Simulation summary

Sr<sub>4</sub>In<sub>2</sub>Au<sub>6</sub>Sn<sub>7</sub>Ge in I-42m was studied in DFT-PBEsol, where its energy of formation equals -0.53 eV per atom.
Within DFT-PBEsol, CaAu<sub>2</sub>GaAl in I-4m2 (remark: without LO-TO splitting) is found to have a top optical phonon of 257 cm⁻¹.
Within DFT (LDA), N substituting for S (site 5 of 8) in Mg3Zn5S8 in P3m1 (1 in 24) is found to have a calculated widest gap near the Fermi level of 2.259 eV and a calculated gap between filled and empty levels of 0.000 eV.
Within DFT-PBEsol, TiNb2TaCo4Si4 in Pmm2 (remark: doubtful: the cell and its end members may not have kept one structure) is found to have an energy of mixing from Ti3TaCo4Si4 and Nb3TaCo4Si4 in the Pmm2 structure of 11.35 meV/atom.